Computed values

interstitial H in amorphous In-Si oxide (In:Si = 5:1), 155-atom sample no. 4 by r2SCAN + transition-state theory (remark: a learned potential made the glass; not checked against measurements) → ratio of proton to deuteron diffusivity at 100 °C 2.0, ratio of proton to deuteron diffusivity at 200 °C 1.8, ratio of proton to deuteron diffusivity at 300 °C 1.7, ratio of proton to deuteron diffusivity at 400 °C 1.6